First-principles data

monoclinic Li4HfTe2I4 (P2/m, monoclinic)
functional: DFT (r2SCAN)
remark: without LO-TO splitting
highest phonon wavenumber at q = 0 (without LO–TO splitting): 304 cm^-1

orthorhombic KCuO2 (potassium cuprate(III)) (Cmcm, orthorhombic)
functional: hybrid DFT (HSE06)
remark: without LO-TO splitting
highest phonon wavenumber at q = 0 (without LO–TO splitting): 708 cm^-1